DFT results

Calculations on MoCl5 adsorbed on a full inhibitor layer of acetone (bound by acetone → C3H5O* + ½ H2; 3.4 per nm²), less one molecule per cell, on clean TiN (100) facet (1.78 nm² cell) with r2SCAN+rVV10 (remark: not checked against measurements) yield a molecular adsorption energy (negative if bound) of -4.32 eV.
Calculations on H2O adsorbed on a full inhibitor layer of pivalic acid (bound by tBuCOOH + OH* → C5H9O2* + H2O; 3.3 per nm²) on amorphous HfO2 with 6.7 OH/nm² (1.19 nm² cell) with rev-vdW-DF2//r2SCAN+rVV10 (remark: r2SCAN+rVV10 missed its lab check on layers' densities and losses; includes a rearrangement of the surface; one patch of a glass that a learned potential made) yield a molecular adsorption energy (negative if bound) of -0.80 eV.